Calculated properties

Calculations on lanthanum lutetium oxide (R-3, rhombohedral) with MACE-MPA-0 (machine-learned potential) yield a formation energy of -3.7 eV/atom.
With HSE, we obtain for SiSb2Te4 (R-3m, rhombohedral) (remark: doubtful: it includes the strain energy of another functional's geometry) a formation energy of 0.0 eV/atom.
Calculations on SrRh2Zn2 (I4/mmm, tetragonal) with HSE (remark: doubtful: it includes the strain energy of another functional's geometry) yield a formation energy of -0.4 eV/atom.
With r2SCAN+SOC, we obtain for SrLaAgSe3 (P21/m, monoclinic) (remark: doubtful: it includes the strain energy of another functional's geometry) a formation energy of -1.8 eV/atom.
With HSE, we obtain for Mg3Ge2 (P43212) (remark: doubtful: it includes the strain energy of another functional's geometry) a formation energy of -0.1 eV/atom.
With r²SCAN, we obtain for TiRuRhIn (F-43m, cubic) a formation energy of -0.7 eV/atom.
With r²SCAN, we obtain for WNiSi (Pnma, orthorhombic) a formation energy of -0.4 eV/atom.
Calculations on TlBr (P63/mmc) with GGA-PBEsol yield a formation energy of -0.9 eV/atom. Measurements on TlBr (Pm-3m) find a formation enthalpy of -41.5 kcal/mol (298 K).